With PET-OMat-S (machine-learned potential), we obtain for a Cd substitutional on Ga (Cd_Ga) in GaZnAu2Sr (space group I-4m2) (1 of 5 replaced) a substitution energy E_sub of 0.17 eV.